DFT results

[DFT-HSE06] Fe5Mn in P1: mean density of states in a window of roughly ±0.4 eV centred on E_F = 0.787 states/eV per atom
[DFT-r2SCAN] Pb4Mg3S7 in R-3m, Vac_{Mg}^{×} defect (site 2 of 2), calculated in a cell of 42 atoms: avg. 1NN radial relaxation around the defect (+ outward, − inward) = 0.196 Å, maximum host-atom displacement Δr_max = 0.278 Å
[DFT-r2SCAN] D03 trimanganese silicide, Bi_{Si} defect, x_Bi = 25% (remark: doubtful: the cells may be in different spin or electronic states, so their differences needn't come from the stated change): cell length a = 5.927 Å, mean dopant-site bond length (CN = 8) = 2.680 Å, change in cell volume per atom = 20.48 %
[DFT-r2SCAN] Ge3SiC in Cm: mean density of states in a window of roughly ±0.2 eV centred on E_F = 0.028 states/eV per atom